DFT results

| Crystal | Space group | Theory | Calculated largest gap near E_F [eV] | Calculated occupied-unoccupied gap [eV] |
|---|---|---|---|---|
| In4Ga4Se5Te3 | Pm | r2SCAN+D3(BJ)-ATM | 0.848 | 0.848 |